Simulation summary

Formula & Symmetry & System & Theory & Remark & True stress at 11.2% elongation [GPa] & True stress at 12.5% elongation [GPa] & True stress at 15% elongation [GPa] & True stress at 17.5% elongation [GPa] & True stress at 18.8% elongation [GPa] & True stress at 20% elongation [GPa] \\
\hline
NiSi & Pnma & MnP-type structure, axes b < a < c, in tension along [010], other stresses relaxed & RPBE & not well converged with the k-mesh, so an early peak may not be real & 9.79 & 10.4 & 11.6 & 12.5 & 12.4 & 11.6 \\